Simulation summary

1. Pd2Au3In3 in Pbam, (201) surface: r2SCAN+rVV10 surface energy 1.06 J/m2
2. rhombohedral Er2Fe3Al in R-3m, (02-21) face: r²SCAN surface energy 1.63 J/m2
3. orthorhombic Sc2Zr2Co2In5 in Pbam, (100) face: r²SCAN surface energy 0.81 J/m2
4. WC-type MoP, (10-10) face: r²SCAN surface energy 2.29 J/m2
5. monoclinic La2Zr3Si4 in P21/c, (100) face: r²SCAN surface energy 1.16 J/m2
6. trigonal Li3LaAs2 in P-3m1, (01-12) face: r2SCAN+rVV10 surface energy 0.84 J/m2
7. orthorhombic Li2SiS3 in Cmc21, (010) face: r2SCAN+rVV10 surface energy 0.49 J/m2
8. orthorhombic BaW2O6 in Cmcm, (111) face: r²SCAN surface energy 1.04 J/m2
9. orthorhombic CIF3 in Cmce, (010) face: r2SCAN+rVV10 surface energy 0.10 J/m2
10. orthorhombic CuCdAlTe3 in C2221, (110) face: r²SCAN surface energy 0.39 J/m2
11. tetragonal MgZnTe2 in P-4m2, (210) face: r2SCAN+rVV10 surface energy 0.56 J/m2
12. orthorhombic AgZnInSe3 in C2221, (201) face: r²SCAN surface energy 0.39 J/m2